Simulation summary

Crystal  Space group  Functional  Remark  Energy difference ΔE with respect to the Fmmm phase [meV atom⁻¹]
Cr2Fe  P-3m1  RPA@PBEsol  doubtful: it includes the strain energy of another functional's geometry  70.69